DFT results

Task: estimate the HSE06 result for B on Ga's site next to interstitial F in wurtzite GaN (space group P63mc) (charge 0, spin 1/2, about Cs symmetry, nucleus: B with 1 F at 1.38 Å and 3 N at 1.62 to 1.63 Å, part of the defect, 3.38 Å from the atom with the most spin) (remark: in a test radical the isotropic part was over 25% off the all-electron value).
Answer: principal ¹¹B hyperfine value (smallest in size) 5.87 MHz, principal ¹¹B hyperfine value (middle in size) 5.87 MHz, principal ¹¹B hyperfine value (largest in size) 13.6 MHz and core-polarization part of the isotropic ¹¹B hyperfine coupling -1.89 MHz

Task: estimate the HSE06 result for the B_{N}–B_{N} complex in h-BN (at the measured lattice, charge -1, spin 1/2, about Cs symmetry, nucleus: B with 2 N at 1.47 to 1.51 Å and 1 B at 1.69 Å, 1.69 Å from the atom with the most spin, mean of 2 alike) (remark: in a test radical the isotropic part was over 25% off the all-electron value).
Answer: principal ¹¹B hyperfine value (smallest in size) 18.1 MHz, principal ¹¹B hyperfine value (middle in size) 18.9 MHz, principal ¹¹B hyperfine value (largest in size) 44.1 MHz and core-polarization part of the isotropic ¹¹B hyperfine coupling -8.86 MHz

Q: What does HSE06 give for the Hᵢ–B_{Mg} complex in B1 MgO (charge +1, spin 1/2, about Cs symmetry, nucleus: B with 3 O at 1.47 to 1.51 Å, 1 H at 1.56 Å and 3 Mg at 2.49 to 2.52 Å, part of the defect and with the most spin) (remark: this charge is never the stable one; in a test radical the isotropic part was over 25% off the all-electron value)?
A: The principal ¹¹B hyperfine value (smallest in size) is 310 MHz, the principal ¹¹B hyperfine value (middle in size) is 311 MHz, the principal ¹¹B hyperfine value (largest in size) is 407 MHz and the core-polarization part of the isotropic ¹¹B hyperfine coupling is -31.7 MHz.